Within r2SCAN+D3(BJ)-ATM, ScRhIn5 [P4/mmm] is found to have a ΔEf of -0.47 eV per atom.